crystal; space group; system; theory; remark; substitution energy E_sub [eV]
cubic Ag3Pt; Pm-3m; Ga on the Ag site (Ga_{Ag}), 1 of 24 replaced; r²SCAN+SOC; doubtful: it includes the strain energy of another functional's geometry; -1.11